Crystal	Space group	Functional	Remark	Energy of mixing from Sc4InAl2N7 and Sc4InB2N7 in the Cm structure [meV/atom]
monoclinic AlInSc₄BN₇	Cm	PET-OMAD-S (machine-learned potential)	doubtful: the cell and its end members may not have kept one structure	81.52